Simulation summary

Compound  System  Method  Remark  Result
hydrogen-passivated silicon (111) surface outside the reaction site  reaction SiHCl3(g) → SiCl3* + H* (dissociative adsorption) at two neighbouring top atoms (bare Si and bare Si), 1.15 nm² cell  r²SCAN+rVV10  not checked against measurements  adsorption energy before reaction (negative if bound) -0.33 eV; reaction energy (from the separated reactants to the product) -2.59 eV
SiO2(101) surface (α-cristobalite) bearing 4.9 OH/nm² as single silanols  reaction O-Sn(NMe2)3* + O3 → O-Sn(NMe2)2(NMeCH2-OOOH)* (oxidant's insertion; following O-H* + Sn(NMe2)4 → O-Sn(NMe2)3* + HNMe2; the grafted Sn is bonded to one O of the surface), 1.63 nm² cell  RPBE//r²SCAN+rVV10  not checked against measurements; an electron probably moves on adsorption; the surface has already gained unpaired spins  adsorption energy before reaction (negative if bound) -0.07 eV